Calculated properties

We ran r²SCAN+rVV10 on ferroelectric orthorhombic Hf0.5Zr0.5O2 (space group Pca21) with 1.56% of the anion sites occupied by Se (fully relaxed, single Hf16Zr16O63Se SQS) and found that its Hf effective coordination number is 6.7, its average bond distance of Hf to its bonded neighbors is 2.137 Å, its Zr effective coordination number is 6.6, its average bond distance of Zr to its bonded neighbors is 2.149 Å, its O effective coordination number is 3.4 and its average bond distance of O to its bonded neighbors is 2.141 Å.

We ran r²SCAN+rVV10 on the antipolar Pbca phase of Hf0.5Zr0.5O2 with 3.12% of anion sites occupied by N and 1.56% of O sites left vacant for charge compensation (0% biaxial strain relative to the polar phase's (111) plane, lowest-energy orientation for this phase, one Hf16Zr16O61N2 SQS cell) and found that its Hf effective coordination number is 6.7, its average bond distance of Hf to its bonded neighbors is 2.135 Å, its Zr effective coordination number is 6.8, its average bond distance of Zr to its bonded neighbors is 2.151 Å, its O effective coordination number is 3.4 and its average bond distance of O to its bonded neighbors is 2.142 Å.

When polar orthorhombic (Pca21) HfO2 with uncompensated vacancies on 3.12% of the O sites (clamped to the polar phase's (001) plane at +2% biaxial strain, in its own lowest orientation, Hf32O62 cell) is calculated with r²SCAN+rVV10, the Hf effective coordination number is 6.4, the average bond distance of Hf to its bonded neighbors is 2.138 Å, the O effective coordination number is 3.4 and the average bond distance of O to its bonded neighbors is 2.138 Å.

When oxygen-deficient Hf0.5Zr0.5O2 in the antipolar Pbca phase, with 3.12% of oxygen sites empty and no charge compensation (-2% biaxial strain relative to the polar phase's (001) plane, lowest-energy orientation for this phase, one Hf16Zr16O62 SQS cell) is calculated with r²SCAN+rVV10, the Hf effective coordination number is 6.8, the average bond distance of Hf to its bonded neighbors is 2.135 Å, the Zr effective coordination number is 6.4, the average bond distance of Zr to its bonded neighbors is 2.144 Å, the O effective coordination number is 3.4 and the average bond distance of O to its bonded neighbors is 2.137 Å.